Computed values

Task: estimate the DD-r2SCAN result for a F atom occupying an O lattice site paired with a F atom occupying an O lattice site in wurtzite BeO [P6₃mc, No. 186] (lowest-energy structure taken separately for each charge) (remark: the pair may not be bound; not checked against measurements).
Answer: lowest principal value of the force dipole tensor at defect charge q = +2, Fermi level at the top of the valence band (positive when it dilates the crystal) 3.0 eV, middle principal elastic dipole moment at charge +2, Fermi level at VBM (sign convention: positive expands the crystal) 3.4 eV and highest principal component of the elastic dipole tensor, P_max (charge state +2, Fermi level at the valence band maximum, positive for expansion of the host) 15.6 eV

Task: estimate the r2SCAN+rVV10 with HSE06 band edges result for the N interstitial in Bi₃SbTe₆ [R-3m, No. 166] (chemically ordered alloy, growth conditions giving the lowest formation energy, Δμ(N) = -1.03 eV with respect to elemental N) (remark: a lower state may be missing; not checked against measurements).
Answer: formation energy at the VBM for charge state +1 3.93 eV, formation energy at the VBM for charge state -1 3.74 eV, formation energy at the VBM for charge state -3 5.48 eV and defect formation energy at mid-gap 3.39 eV

Q: What does LC-ωPBE-D3(BJ)/SMD//B3LYP-D4 give for the aqueous cleavage of the Si-N bond of Si(NH2)(OH)2-NH2 (a cluster model of silicon nitride) by OH⁻ (3 further explicit waters, etchant at 1 mol/L, associative path) (remark: this method missed its lab check)?
A: The free energy of the adduct INT4 relative to the isolated reactants at 25 °C is 8.0 kJ mol⁻¹ and the ΔG(TS4) vs. separated reactants (Si–N cleavage, 25 °C) is 12.3 kJ mol⁻¹.

Task: estimate the PBEsol on r2SCAN geometries result for Ta-site Hf in amorphous TaC (averaged over the different sites) (remark: not checked against measurements; a learned potential made the glass).
Answer: substitutional energy with respect to bulk hafnium and bulk tantalum -0.56 eV